Calculations on a two-dimensional crystal of TaSSe (+2% biaxial strain in its plane) with PBE (remark: doubtful) yield a WF of 5.7 eV.
With PBE, we obtain for a two-dimensional crystal of ZrVSe2Te2 (remark: doubtful) a WF of 5.0 eV.
Calculations on a two-dimensional crystal of TiPbPBr with HSE06 (remark: doubtful: this k-mesh is coarse for a metal) yield a WF of 3.9 eV.
With r²SCAN, we obtain for a sheet of HfPtZr2Te8 a WF of 4.8 eV.
Calculations on a two-dimensional crystal of NbPbPCl with PBE (remark: doubtful) yield a WF of 3.9 eV.
Calculations on a two-dimensional crystal of NbWS4 (+1% biaxial strain in its plane) with PBE yield a WF of 5.9 eV.
With LDA, we obtain for a two-dimensional crystal of InNbS3 (remark: doubtful) a WF of 4.5 eV.
With PBE, we obtain for a two-dimensional crystal of Nb2S3Se (+2.4% biaxial strain in its plane) (remark: doubtful) a WF of 6.0 eV.
With r²SCAN, we obtain for a two-dimensional crystal of molybdenum disulfide (MoS2) a WF of 5.3 eV.
With PBEsol, we obtain for a two-dimensional crystal of TiZrS2Se2 a WF of 5.6 eV.
Calculations on a two-dimensional crystal of TaMoTe4 (+2% biaxial strain in its plane) with PBE yield a WF of 5.0 eV.
Calculations on a two-dimensional crystal of tantalum ditelluride (TaTe2) (on the lattice of PtTe2) with revPBE yield a WF of 4.5 eV.